V5CrRu6 [Cmmm] by r2SCAN → mean Bader atomic volume of vanadium 9.2 Å3, mean Bader atomic volume of chromium 10.1 Å3, mean Bader atomic volume of ruthenium 17.5 Å3
CaLa2MgO [P4/mmm] by r²SCAN+rVV10 → mean Bader atomic volume of calcium 16.3 Å3, mean Bader atomic volume of lanthanum 31.1 Å3, mean Bader atomic volume of magnesium 36.3 Å3, mean Bader atomic volume of oxygen 14.2 Å3
Y8Ge3PTe4 [R-3m] by r²SCAN+rVV10 → mean Bader atomic volume of yttrium 16.4 Å3, mean Bader atomic volume of germanium 35.3 Å3, mean Bader atomic volume of phosphorus 33.0 Å3, mean Bader atomic volume of tellurium 40.4 Å3
Mg2Ag6Sn [C2/m] by r2SCAN → mean Bader atomic volume of magnesium 6.3 Å3, mean Bader atomic volume of silver 21.0 Å3, mean Bader atomic volume of tin 25.6 Å3
C20H18 [P-1] by r²SCAN+rVV10 → mean Bader atomic volume of carbon 10.4 Å3, mean Bader atomic volume of hydrogen 6.8 Å3
CaMnTi2N4 [Cmcm] by r2SCAN → mean Bader atomic volume of calcium 11.3 Å3, mean Bader atomic volume of manganese 8.6 Å3, mean Bader atomic volume of titanium 8.0 Å3, mean Bader atomic volume of nitrogen 13.0 Å3
TiTa2NbC4 [P2/m] by r2SCAN → mean Bader atomic volume of titanium 8.0 Å3, mean Bader atomic volume of tantalum 10.6 Å3, mean Bader atomic volume of niobium 10.7 Å3, mean Bader atomic volume of carbon 11.9 Å3
FeNi6Ag [P4/mmm] by r2SCAN → mean Bader atomic volume of iron 10.1 Å3, mean Bader atomic volume of nickel 11.2 Å3, mean Bader atomic volume of silver 14.5 Å3
SrPdZn2 [R-3m] by r2SCAN → mean Bader atomic volume of strontium 21.5 Å3, mean Bader atomic volume of palladium 27.7 Å3, mean Bader atomic volume of zinc 19.9 Å3
V3Ru3Pt2 [Pmmm] by r2SCAN → mean Bader atomic volume of vanadium 9.5 Å3, mean Bader atomic volume of ruthenium 15.2 Å3, mean Bader atomic volume of platinum 18.4 Å3
Rb2Ag2PuSe4 [C2/m] by r²SCAN+rVV10 → mean Bader atomic volume of rubidium 27.6 Å3, mean Bader atomic volume of silver 20.2 Å3, mean Bader atomic volume of plutonium 20.1 Å3, mean Bader atomic volume of selenium 33.4 Å3
Ta4Ir2N [Fd-3m] by r2SCAN → mean Bader atomic volume of tantalum 13.2 Å3, mean Bader atomic volume of iridium 20.9 Å3, mean Bader atomic volume of nitrogen 10.4 Å3
Y3CoNi [C2/m] by r2SCAN → mean Bader atomic volume of yttrium 20.8 Å3, mean Bader atomic volume of cobalt 28.6 Å3, mean Bader atomic volume of nickel 23.4 Å3
ErMo2SbO9 [C2/c] by r2SCAN → mean Bader atomic volume of erbium 12.3 Å3, mean Bader atomic volume of molybdenum 10.9 Å3, mean Bader atomic volume of antimony 22.2 Å3, mean Bader atomic volume of oxygen 15.8 Å3
KSn5Br11 [C2/m] by r²SCAN+rVV10 → mean Bader atomic volume of potassium 25.6 Å3, mean Bader atomic volume of tin 25.1 Å3, mean Bader atomic volume of bromine 36.9 Å3
ZrVO4 [C2/m] by r²SCAN+U → mean Bader atomic volume of zirconium 10.6 Å3, mean Bader atomic volume of vanadium 7.3 Å3, mean Bader atomic volume of oxygen 14.9 Å3